When Zr3Ir6FeCo2 (C2/m, No. 12) is calculated with vdW-DF-cx (remark: not the ground state; doubtful: it includes the strain energy of another functional's geometry), the formation energy referenced to the P4/mmm phases of ZrIr2Co and ZrIr2Fe is -1.535 meV per atom.